r2SCAN+rVV10 gives a neutral Cs self-interstitial (Cs_i) in CsPdO6I (P312, No. 149) (27-atom cell, μ_i = μ_i(pure element)) (remark: doubtful: it includes the strain energy of another functional's geometry) a defect formation energy of -1.96 eV.
PET-OMAD-S (machine-learned potential) gives a neutral Cu vacancy (site 3 of 5) in Cu14InGa (P4/mmm) (32-atom cell, from the pure elements) a defect formation energy of 0.45 eV.
HSE06 predicts that a neutral Zn monovacancy (V_Zn) in Y6RhZn (C2/m, No. 12) (32-atom cell, μ_i = μ_i(pure element)) (remark: doubtful: it includes the strain energy of another functional's geometry) has a defect formation energy of 0.77 eV.
PET-OMat-S (machine-learned potential) predicts that a neutral Sb antisite on the In site (Sb_In) in Ti5In2Sb (I4/mmm, No. 139) (32-atom cell, μ_i = μ_i(pure element)) has a defect formation energy of -0.07 eV.
PBEsol predicts that a neutral S monovacancy (V_S) in Y8NSe3S3 (R-3m, No. 166) (30-atom cell, μ_i = μ_i(pure element)) has a defect formation energy of 4.57 eV.
r2SCAN gives a neutral Cs monovacancy (V_Cs) in Cs2Zn3S4 (Ibam, No. 72) (36-atom cell, μ_i = μ_i(pure element)) a defect formation energy of 3.73 eV.
r2SCAN+SOC predicts that a neutral Pd monovacancy (V_Pd) (next to 4 Mg, 6 Pd and 4 Sc) in Mg2ScPd3 (P4/mmm, No. 123) (24-atom cell, μ_i = μ_i(pure element)) has a defect formation energy of 2.07 eV.
rVV10 gives a neutral S monovacancy (V_S) in USAs (P4/nmm, No. 129) (24-atom cell, μ_i = μ_i(pure element)) (remark: doubtful: it includes the strain energy of another functional's geometry) a defect formation energy of 4.59 eV.